First-principles data

* an O vacancy in amorphous In-Ga-Zn oxide (In:Ga:Zn = 4:2:3), mean over samples: HSE06 + transition-state theory with r2SCAN prefactors (remark: a learned potential made the glass; not checked against measurements) log10 of the effective defect diffusivity in cm²/s at 100 °C, Fermi level at the conduction band minimum, including trapping at charge 0 -19.9, log10 of the effective defect diffusivity in cm²/s at 200 °C, Fermi level at the conduction band minimum, including trapping at charge 0 -15.9, log10 of the effective defect diffusivity in cm²/s at 300 °C, Fermi level at the conduction band minimum, including trapping at charge 0 -13.3, log10 of the effective defect diffusivity in cm²/s at 400 °C, Fermi level at the conduction band minimum, including trapping at charge 0 -11.4
* amorphous mixed oxide of indium, gallium and zinc in the atomic proportions 5:1:3, O atom (bonded to 2 In and 2 Zn; 3.07 Å from the defect) at an O vacancy (charge 0; the missing O was bonded to 3 In; nearest metals In at 2.0 Å, Zn at 2.2 Å, In at 2.4 Å, In at 2.5 Å and In at 2.9 Å): LAK on r2SCAN geometries (remark: such values missed their lab check; a learned potential made the glass; the structure isn't a minimum in HSE06; it may ionize in a larger cell) C_Q (e²qQ/h) of ¹⁷O 2.43 MHz
* N-terminated rock-salt TaN(111) / CsCl-type NiAl(110) junction, stacking from bottom to top, 11:8 coincidence cell, strain ≤ 1.8%, close-packed rows rotated by 8° from one crystal to the next: RPBE (remark: the same calculation in r2SCAN missed its lab check; an idealized interface) work of adhesion of NiAl on TaN 0.68 J m-2
* HCOOH adsorbed on Mo(110) precovered with 2.7 CH2CHCH2 per nm², 1.12 nm² cell: rev-vdW-DF2 q_ads (Bader) -1.05 e, ΔWF on adsorption -0.18 eV, highest-frequency harmonic mode of the adsorbate 3499 cm⁻¹
* substrate-free SnO2 film (tetragonal rutile, P42/mnm) with (101) orientation and 7 layers of cations, adsorbate-free: LDA on r2SCAN+rVV10 geometries (remark: not checked against measurements) γ_surf (mean of both faces) 1.80 J m-2, ΔE vs. bulk rutile (P42/mnm) 436.6 meV per cation, absolute value of the vacuum-level discontinuity across the film 0.00 eV
* W (Im-3m), in biaxial tension in (111), equal strains in the plane, free along its normal: DFT (r2SCAN) strain energy at 0.8% biaxial strain 3.6 meV/atom, strain energy at 2% biaxial strain 22.0 meV/atom, strain energy at 4% biaxial strain 85.1 meV/atom, strain energy at 6% biaxial strain 186.1 meV/atom, strain energy at 8% biaxial strain 320.3 meV/atom, strain energy at 10% biaxial strain 482.5 meV/atom
* Ru(EtCp)(dmpd) adsorbed on Ru(0001) precovered with 7.5 NH per nm², 1.59 nm² cell, dmpd: 2,4-dimethylpentadienyl: r2SCAN+rVV10//rev-vdW-DF2 (remark: the same calculation in rev-vdW-DF2 missed its lab check on clean surfaces) ΔE_ads (negative for stable adsorption) -1.12 eV
* fcc iridium (Fm-3m), diffusion of Ir-site Pt via Ir vacancies, path: the lowest for long-range travel: RPBE (remark: the same calculation in PBEsol missed its lab check) lowest eigenvalue of the saddle-point elastic dipole tensor relative to the orientation-averaged ground state (positive for lattice expansion) -1.3 eV, second-largest eigenvalue of the migration dipole tensor P_sad − ⟨Pgs⟩, ground state averaged over its orientations, positive sign for dilation 5.5 eV, largest principal value of the saddle-point elastic dipole tensor relative to the orientationally averaged ground-state dipole tensor (positive for lattice expansion) 18.9 eV
* Al7InN8 (Cm), point defect W_In, alloy with ordered site occupancies: hybrid DFT (HSE06) distance between W and its nearest neighbor N in the 0 charge state 1.98 Å, displacement of W from the lattice site in charge state 0 0.23 Å, distance between W and its nearest neighbor N in the -1 charge state 2.01 Å, displacement of W from the lattice site in charge state -1 0.22 Å
* gas-phase ion-pair process e⁻ + Mo(CO)3(PF3) → Mo(CO)3⁺ + PF3⁻ + e⁻: B2GP-PLYP-D3(BJ)//ωB97X-D3(BJ) (remark: not checked against measurements) 0 K thermochemical limit for the reaction 10.15 eV
* amorphous mixed oxide of indium, gallium and zinc in the atomic proportions 3:1:2, In atom (bonded to 6 O; to 5 O without the defect; 3.53 Å from the defect) at interstitial H (charge +1; as a hydroxyl; nearest metals Zn at 2.5 Å, Ga at 2.5 Å, In at 2.6 Å, In at 2.8 Å and In at 2.9 Å): LAK on r2SCAN geometries (remark: such values missed their lab check, which had only other elements; a learned potential made the glass; the sign means little, as η is near 1) ¹¹⁵In nuclear quadrupole coupling constant (C_Q) 127 MHz
* amorphous InGaZnO4 generated with a cooling rate of 3 K/ps, Ga atom (bonded to 4 O; 3.92 Å from the defect) at an O vacancy holding one H (charge +1; as H on metal; the missing O was bonded to 2 Ga and 1 Zn; nearest metals Ga at 1.7 Å, Zn at 1.8 Å, Ga at 2.1 Å, Zn at 3.6 Å and In at 3.6 Å): DFT (r2SCAN) (remark: such values missed their lab check; a learned potential made the glass; includes a lasting rearrangement of the glass; the sign means little, as η is near 1) C_Q(⁷¹Ga) -24.6 MHz, quadrupole asymmetry parameter η 0.93
* amorphous In-Ga-Zn oxide (In:Ga:Zn = 1:2:1), Ga atom (neighbours O at 1.87, 1.88, 1.90 and 2.02 Å; nearest metal Zn at 2.83 Å; 1.85 Å from the defect) at an O vacancy holding one H (charge 0; as H on metal; the missing O was bonded to 1 In and 2 Ga; nearest metals In at 1.7 Å, Ga at 1.8 Å, In at 2.7 Å, Ga at 2.8 Å and Ga at 3.3 Å): DFT (r2SCAN) (remark: not checked against measurements; a learned potential made the glass; it may ionize in a larger cell; this method's Ga and In couplings were 30 to 70% too small in two measured radicals; the isotropic part lacks core polarization; this form is never the stable one in HSE06) a_iso for ⁶⁹Ga 868 MHz, gallium-69 principal hyperfine value of least magnitude 838 MHz, ⁶⁹Ga HFC tensor principal value of intermediate magnitude 841 MHz, largest-magnitude principal value of the ⁶⁹Ga hyperfine tensor 924 MHz
* amorphous gallium-zinc oxide (5:1 Ga:Zn), O atom (bonded to 3 Ga at 1.84 to 1.96 Å) (the higher in coupling of 2 such), defect-free quenched configuration #2: LAK on r2SCAN geometries (remark: such values missed their lab check; a learned potential made the glass) C_Q (e²qQ/h) of ¹⁷O 4.88 MHz
* H-covered 4H-SiC(0001), reaction H* + H* → H2(g) (recombinative desorption) at two neighbouring top atoms (Si-H and Si-H), 0.98 nm² cell: r2SCAN+rVV10 (remark: this method missed its lab check on barriers; a spin crossing wasn't calculated; a structure isn't fully relaxed; its electronic state is in doubt) barrier for the back reaction of the adsorbed products 0.02 eV
* Si(111) capped by a monolayer of H, one on each topmost Si, etch step (*Si)3SiH + H2O(g) → (*Si)3Si(OH) + H2(g) (H2O replacing H), 1.15 nm² supercell: r2SCAN+rVV10 silicon-oxygen distance in the transition-state geometry, for the bond that forms 1.89 Å, H-H distance at the transition state (a bond that the reaction forms) 1.14 Å, O-H separation at the saddle point (bond broken in the reaction) 1.13 Å, Si-H separation at the saddle point (bond broken in the reaction) 1.78 Å, lower bound on the imaginary frequency of the transition state 1191 cm⁻¹
* O vacancy near the interface of Hf0.5Zr0.5O2/SiO2 on the (001) surface of Si, 4.7 Å into the amorphous Hf0.5Zr0.5O2 from interface 3, the second interface of SiO2 with Hf0.5Zr0.5O2, at a site bonded to 2 Hf + 1 Zr, Fermi level at the VBM of Si, against O2 molecules: hybrid DFT (HSE06) (remark: one site in one model; includes a wider rearrangement of the stack; not converged with the cell's size; not checked against measurements) E^f (q = +1) 5.76 eV
* aqueous half-reaction [CuO(H2O)4]⁺ + e⁻ ⇌ [Cu(OH)2(H2O)3]: r2SCAN-D4/SMD//B3LYP-D4 with 12 explicit outer waters (remark: the method's mean absolute error on like measurements is 0.30 V) E° vs SHE 1.94 V
* V_O with added H near the a-SiO2/a-InGaZnO4 interface, 2.2 Å into the a-InGaZnO4 from interface 1: hybrid DFT (HSE06) (remark: one site in one model; shallow levels aren't counted; the passivant doesn't stay bonded at the defect; includes a wider rearrangement of the stack; its depth differs with its charge) thermodynamically stable charge state for all Fermi levels in the gap of amorphous InGaZnO4 3 e
* amorphous mixed oxide of indium, gallium and zinc in the atomic proportions 2:1:1, O atom (bonded to 3 In at 2.04 to 2.06 Å), defect-free quenched configuration #4: r2SCAN with semicore states (remark: such values missed their lab check; a learned potential made the glass) C_Q (e²qQ/h) of ¹⁷O 4.79 MHz
* zinc-blende gallium arsenide (F-43m), point defect Ni_i, uncharged: r2SCAN + T-matrix and Boltzmann transport (remark: this method missed its lab check) critical defect density nc for a 10% loss of lattice thermal conductivity (LTC) at 300 K 9.5e+18 per cm³, critical defect density nc for a 50% loss of lattice thermal conductivity (LTC) at 300 K 1.7e+20 per cm³
* dissociative electron attachment to gas-phase PbOCl yielding O⁻ and PbCl: PBE0-D3(BJ)//ωB97X-D3(BJ) (remark: not checked against measurements) 0 K thermochemical limit for the reaction 1.27 eV
* gaseous CF3CH2I⁺, doublet, cation of: 1,1,1-trifluoro-2-iodoethane: ωB97X-D3(BJ) zero-point energy 1.144 eV, harmonic wavenumber of the lowest-frequency vibration 76 cm⁻¹, maximum harmonic vibrational wavenumber 3143 cm⁻¹
* amorphous In-Zn oxide (In:Zn = 1:1), Zn atom (bonded to 5 O at 1.92 to 2.29 Å), defect-free, quenched sample 2: HSE06 on r2SCAN geometries (remark: such values missed their lab check; a learned potential made the glass; the sign means little, as η is near 1) nuclear quadrupole coupling constant C_Q of ⁶⁷Zn 17.8 MHz
* an O vacancy with added 2 F near the interface of amorphous HfO2 on amorphous InGa3Zn2O8, 2.0 Å into the amorphous HfO2 from interface 1: DFT (r2SCAN) (remark: one site in one model; includes a wider rearrangement of the stack; a lower structure may be missing; not checked against measurements) passivation energy with respect to molecular F2 for EF at midgap of amorphous InGa3Zn2O8 (exothermic < 0) -4.39 eV, energy of the passivation reaction with 2 HF that releases H2 (negative = exothermic), EF at midgap of amorphous InGa3Zn2O8 1.25 eV
* diamond-cubic germanium (Fd-3m), point defect W_Ge: DD-RSH-CAM (remark: a charge may not be stable; a further charge may be stable; this method missed its lab check) highest stable charge state 0.00 e, q_min (lowest stable charge state) -1 e
* wurtzite GaN with Mg on 8.33% of the cation sites and O on 8.33% of the anion sites, fully relaxed, single Ga44Mg4N44O4 SQS: r2SCAN+rVV10 (remark: not checked against measurements) ε⊥(0) relative to c at fixed strain 9.38, static dielectric tensor component ε33 at fixed strain 10.53
* LaSn2 (Cmmm), r2SCAN structure, axes a < c < b: DFT (PBEsol) (ρ₀λ)_a, constant mean free path 14.5 ×10⁻¹⁶ Ω m², ρ₀λ product along b (constant mean free path approximation) 28.6 ×10⁻¹⁶ Ω m², product of bulk resistivity and electron mean free path for current along c, with constant mean free path 18.2 ×10⁻¹⁶ Ω m², ρ·λ (constant-MFP model, with ρ taken as 3/Tr σ) 18.8 ×10⁻¹⁶ Ω m²
* amorphous mixed oxide of indium, gallium and zinc in the atomic proportions 3:1:1, O atom (neighbours Ga at 1.86 Å (which has 4 O), In at 2.12 Å (5 O), In at 2.37 Å (6 O); 2.2 Å from the defect) at an O vacancy (charge +2; the missing O was bonded to 2 In and 1 Ga; nearest metals Ga at 1.9 Å, In at 2.2 Å, In at 2.2 Å, In at 3.4 Å and In at 3.8 Å), broadened by 1 eV, energy scale aligned to the experimental peak of ZnO: r2SCAN with half a core hole (remark: such values missed their lab check; a learned potential made the glass; includes a lasting rearrangement of the glass) O K-edge XANES onset energy at σ = 0.25 Mb 531.16 eV, center of gravity of the O K-edge absorption from 528 to 548 eV 538.38 eV, oxygen K-edge absorption peak energy (1st of 4 peaks) 533.8 eV, hν at the 2nd of 4 O K-edge absorption maxima 536.3 eV, O K-edge XANES peak position (peak 3 of 4) 543.5 eV, O K-edge XAS peak position (4th of 4 peaks) 546.0 eV
* gaseous FeF2(CO)3, name: tricarbonyldifluoroiron: ωB97M-V without VV10//ωB97X-D3(BJ) (remark: not checked against measurements) mean static electronic polarizability ⟨α⟩ 9.94 Å3
* aluminum- and germanium-doped Pca2_1 Hf0.5Zr0.5O2 with the two dopants on 6.25% and 3.12% of the cation sites respectively and 1.56% of the O sites vacant for charge compensation, mechanically free, single Zr15Hf14Al2GeO63 SQS, monodomain, long axis as 1, polarization as 3, sign of P taken from the fluorite reference: DFT-LDA (remark: not checked against measurements) elastic tensor component C11 349 GPa, elastic tensor component C22 400 GPa, elastic tensor component C33 407 GPa, elastic tensor component C23 144 GPa, elastic tensor component C13 119 GPa, elastic tensor component C12 147 GPa
* Ti(NH3)Br4(ads) → Ti(NH3)Br3(ads) + Br(ads) on TiN(100) with mixed N/Ti termination: rev-vdW-DF2 (remark: this method puts whole depositions too far uphill) surface reaction energy ΔE, each adsorbate in its own cell 0.53 eV